interstitial C at the metastable form of the coincidence interface of Al3Sc(111) with N-terminated wurtzite AlN(000-1), one solute atom per 1.16 nm², matched at 4:13 surface cells, rotated by 13.9°, AlN strained by 3.2% and 3.2% by r2SCAN (remark: this method missed its lab check; an idealized interface, with no sites tried inside the AlN; the clean interface may be only metastable; the conductor would break within itself first; the fracture surfaces are metastable) → change in Griffith work of interfacial separation per solute atom (Rice-Wang, negative if embrittling), solute on the Al3Sc fracture surface 0.11 eV, change in ideal work of separation per unit area on solute segregation, solute remaining on the Al3Sc surface 0.02 J/m^2
tetragonal (P42/nmc) Hf0.5Zr0.5O2 with Ca on 6.25% of the cation sites and compensating vacancies on 3.12% of the O sites, clamped to the polar phase's (001) plane at +2% biaxial strain, in its own lowest orientation, one quasi-random Hf15Zr15Ca2O62 cell by r2SCAN+rVV10 (remark: the tetragonal cell is distorted, and is tetragonal only on average) → effective CN of O 3.2, mean bond length around O 2.147 angstrom
interstitial molecular N2 in amorphous In-Ga-Zn-O with In:Ga:Zn of 2:1:3, at a site beside a void where it rests at charge 0 as an N2 molecule, with N bonded to Zn at 2.48 Å, and N bonded to Zn at 2.41 Å, Fermi level at the conduction band minimum, against N2 gas by HISS (remark: a learned potential made the glass; not checked against measurements; without dispersion; one site in one model) → defect formation energy E^f[X^q] for q = 0 1.35 eV
a single Cu adatom on W(110) with Mn in a quarter of its top layer by transition-state theory on PBEsol (remark: not checked against measurements; a lower route may have been missed; the added element's arrangement is assumed) → rate constant k_hop(25 °C) per path, easiest direction 75000 s⁻¹, rate constant k_hop(100 °C) per path, easiest direction 2.3e+06 s⁻¹, rate constant k_hop(250 °C) per path, easiest direction 1.1e+08 s⁻¹, rate constant k_hop(400 °C) per path, easiest direction 1e+09 s⁻¹
orthorhombic IrSi [Pnma, #62], Si_Ir–V_Ir defect complex by r2SCAN (remark: this method missed its lab check on diffusion in compounds; the perfect crystal would probably distort at 0 K; a lower path may exist; the crystal distorts easily, so it may depend on the cell; may not be converged with the cell's size) → diffusion activation energy Q along the a axis, defect formation plus migration, stoichiometric composition at 300 °C 8.44 eV, activation energy for diffusion along b (formation + migration), stoichiometric crystal at 300 °C 7.49 eV, activation energy for diffusion along c (formation + migration), stoichiometric crystal at 300 °C 8.24 eV
two-atom system of uncharged Tc and Te in free space, lowest electronic state found, relative to the separate atoms by scalar-relativistic LDA (remark: not checked against measurements) → potential energy of interaction with the atoms 1.4 Å apart 45.21 eV, potential energy of interaction with the atoms 1.5 Å apart 28.24 eV, potential energy of interaction with the atoms 1.6 Å apart 16.44 eV, potential energy of interaction with the atoms 1.8 Å apart 3.677 eV, potential energy of interaction with the atoms 2 Å apart -1.710 eV, potential energy of interaction with the atoms 2.2 Å apart -4.009 eV
gas-phase dissociation InH2(NMe3)⁺ → InH(NMe3)⁺ + H by ωB97M-V//ωB97X-D3(BJ) (remark: not checked against measurements) → dissociation energy at 0 K 3.00 eV
amorphous In-Ga-Zn oxide (In:Ga:Zn = 4:1:1), O atom (neighbours In at 2.06 Å (which has 5 O), In at 2.07 Å (6 O), In at 2.13 Å (6 O)), defect-free, quenched sample 1, 1 eV broadening, energy scale calibrated to ZnO's measured peak by r2SCAN with half a core hole (remark: not checked against measurements; a learned potential made the glass) → oxygen K-edge photoabsorption cross section at peak 1 of 3 1.05 Mb, σ_peak (O K-edge, 2nd of 3 peaks) 0.76 Mb, σ_abs at the 3rd of 3 O K-edge peaks 0.77 Mb
α-OSn [P4/nmm, #129], B_i center by HSE06 + a hydrogenic model with r2SCAN's band mass (remark: an unsure finite-size correction; a lower state may be missing; this method missed its lab check) → donor level (+1/0) above E_v 0.33 eV, donor level (+1/0) below E_c 0.01 eV
Si2N2O [Cmc21], P on Si's site next to interstitial H, charge -2 by r2SCAN → Bader charge of one N atom 1.7 Å from the defect center (lower value of the 2 types at that distance) -2.19 e, Bader charge of one N atom 1.7 Å from the defect center (higher value of the 2 types at that distance) -2.10 e, Bader effective charge of an individual N atom at a distance of 1.8 Å from the defect center -2.21 e, Bader effective charge of an individual O atom at a distance of 2.1 Å from the defect center -1.53 e, Bader effective charge of an individual Si atom at a distance of 2.7 Å from the defect center 3.13 e, average Bader charge of 3 Si atoms 2.9 Å from the defect center 3.11 e
the gas-phase dissociation CuCl(PMe3)⁺ → CuCl⁺ + PMe3 by ωB97M-V//ωB97X-D3(BJ) (remark: not checked against measurements; the double hybrid and the other functionals disagree) → dissociation energy at 0 K 3.72 eV
two-atom system of uncharged Ar and Cs in free space, lowest electronic state found, relative to the separate atoms by scalar-relativistic ωB97M-V (remark: not checked against measurements) → potential energy of interaction with the atoms 2 Å apart 8.162 eV, potential energy of interaction with the atoms 2.2 Å apart 4.366 eV, potential energy of interaction with the atoms 2.4 Å apart 2.283 eV, potential energy of interaction with the atoms 2.6 Å apart 1.166 eV, potential energy of interaction with the atoms 2.8 Å apart 0.583 eV, potential energy of interaction with the atoms 3 Å apart 0.288 eV
the reaction Rh(acac)(cod)* → Rh(acac)* + cod* on Rh(211), acac: acetylacetonate, cod: 1,5-cyclooctadiene by harmonic transition-state theory on r2SCAN+rVV10//rev-vdW-DF2 (remark: the same calculation in rev-vdW-DF2 missed its lab check on barriers; only an estimate, as no saddle converged; the slab's lower magnetic state isn't used) → log10 k_fwd (s⁻¹) at 200 °C 0.8, log10 k_fwd (s⁻¹) at 300 °C 3.2, log10 k_fwd (s⁻¹) at 400 °C 5.0, log10(k_rev/s⁻¹) at 300 °C, per site at unit coverages -8.4, log10 of the reactive sticking coefficient at 300 °C 0.0
amorphous TiO2 with 4.1 OH/nm², reaction Ru(tmm)(CO)3 → Ru(tmm)(CO)2* + CO (Ru(tmm)(CO)3 = tricarbonyl(trimethylenemethane)ruthenium) at a full inhibitor layer of trimethoxy(propyl)silane (bound by Si(nPr)(OMe)3 + H* → SiC5H13O2* + CH4O; 2.0 per nm²), less one molecule per cell,, 1.46 nm² cell by HSE06-D3(BJ)//r2SCAN+rVV10 (remark: not checked against measurements; one patch of a glass that a learned potential made) → ΔE, separated reactants → adsorbed products 0.73 eV, ΔE_rxn (separated reactants → separated products) 0.99 eV
rocksalt-structured GaN with substitutional Lu at a cation fraction of 16.7%, stress-free, one quasi-random Ga40Lu8N48 cell by r2SCAN+rVV10 → average Bader charge per Ga atom 1.71 e, average Bader charge per Lu atom 1.99 e, average Bader charge per N atom -1.75 e
rock-salt MgO with 4 Be for Mg in 16 formula units, one quasi-random cell, (001) film at +2% biaxial strain, space group P1 by r2SCAN+rVV10 (remark: not checked against measurements) → strain energy relative to the unstrained cell 11.4 meV per formula unit, average in-plane stress (tensile positive) 4.9 GPa
aqueous half-reaction [Co(C3H4N2)(H2O)5]³⁺ + e⁻ ⇌ [Co(C3H4N2)(H2O)5]²⁺, ligand, in any protonation state: imidazole by ωB97M-V/C-PCM//B3LYP-D4 with no outer waters and a literature proton hydration energy (remark: the same calculation in ωB97M-V/SMD missed its lab check; a ligand is largely a radical, so the oxidation state is only formal; a species may have a lower form) → standard electrode potential relative to the standard hydrogen electrode (SHE) 2.61 V
amorphous oxide with a metal composition of In:Ga:Zn = 2:1:1, O atom (bonded to 1 In, 1 Ga and 2 Zn; 3.37 Å from the defect) at interstitial H (charge -1; as a hydroxyl; nearest metals Ga at 2.3 Å, Zn at 2.5 Å, In at 2.7 Å, In at 2.8 Å and Zn at 2.8 Å) by LAK on r2SCAN geometries (remark: such values missed their lab check; a learned potential made the glass; it may ionize in a larger cell; metals trap two of the electrons, and in HSE06 such forms are almost never as stable as charge +1; includes a lasting rearrangement of the glass; the sign means little, as η is near 1) → NQCC C_Q for ¹⁷O 0.97 MHz
amorphous HfO2 with 6.7 OH/nm², reaction Ru(tmm)(CO)3 → Ru(tmm)(CO)2* + CO (Ru(tmm)(CO)3 = tricarbonyl(trimethylenemethane)ruthenium), 1.19 nm² cell by ωB97M-V//r2SCAN+rVV10 (remark: r2SCAN+rVV10 missed its lab check on barriers; one patch of a glass that a learned potential made) → E_a from the adsorbed state 1.64 eV, E_TS relative to the separated reactants 0.71 eV
AlN with 16.7% cation-site B doping in the layered-hexagonal (h-BN-type) phase, layers held planar, clamped to the wurtzite phase's (0001) plane at -3% biaxial strain, one quasi-random Al40B8N48 cell by r2SCAN (remark: not checked against measurements) → total energy relative to the wurtzite-structure film 456.6 meV per formula unit
OSG network (SiCOH) of composition Si32C16O48H32 whose bridging units are 25% CH2, one H2O molecule, at one cell's lowest site, centred 2.52 Å from the nearest atom of the undisturbed glass, closest contact H to O 2.09 Å by r2SCAN+rVV10 (remark: not checked against measurements; the glass is a bond-switching model) → incorporation energy relative to the isolated gas species (negative if bound) -0.55 eV, solution-energy zero-point correction ΔE_ZPE 0.08 eV
zinc-blende CdS [F-43m], Y on Cd's site, in the growth that favours it most, with chemical potentials relative to the elements of -3.62 eV for Y and 0 eV for Cd by r2SCAN with HSE06 band edges (remark: not checked against measurements) → E_f(q = +1, E_F = E_VBM) -0.92 eV, ΔH_f (E_F = E_VBM + E_g/2) 0.14 eV
hexagonal AlCTi2 [P6_3/mmc, #194], B_i center, most stable site, B next to 3 Al, B taken from α-rhombohedral B by r2SCAN (remark: not checked against measurements) → energy of solution ΔE_sol (ZPE not included) 0.24 eV
zinc-blende InAs [F-43m], N on As's site, neutral, 1e20 defects/cm³ by PBEsol (partly with r2SCAN force constants) + T-matrix and Boltzmann transport (remark: the same calculation in r2SCAN missed its lab check; the host's gap nearly or wholly closes in this functional) → LTC at room temperature with the defect modelled solely by its mass difference ΔM 18.6 W/mK, lattice thermal conductivity at room temperature with defect scattering from force-constant changes only 16.5 W/mK